DFT (LDA) predicts that tetragonal Ni2CuIn (P4/mmm, No. 123) has a second-order elastic constant C13 of 162.4 GPa, a second-order elastic constant C33 of 237.1 GPa, a second-order elastic constant C44 of 112.8 GPa, an isotropic Poisson ratio (VRH) of 0.321, a polycrystalline longitudinal sound velocity of 5.353 km/s and a polycrystalline shear wave velocity of 2.747 km/s. DFT-PBEsol gives hexagonal MoRu2Ni (P-6m2, No. 187) a second-order elastic constant C13 of 191.7 GPa, a second-order elastic constant C33 of 495.8 GPa, a second-order elastic constant C44 of 113.5 GPa, a free-carrier plasma energy averaged over all directions of 5.995 eV, an unscreened plasma energy in the basal plane of 6.252 eV and an ωp ∥ c of 5.446 eV.